formula	space group	case	theory	phonon thermal conductivity [W m-1 K-1]	lattice thermal conductivity κ_l in the absence of isotopic disorder [W m-1 K-1]	lattice thermal conductivity of a polycrystal with 100 nm grains [W m-1 K-1]	lattice thermal diffusivity [mm²/s]	isochoric volumetric heat capacity [MJ/(m³ K)]	anharmonic linewidth/frequency (heat-capacity-weighted, %)
AgV2O6	P-1	at 300 K	DFT (r2SCAN)	5.6	5.6	4.4	2.1	2.67	2.3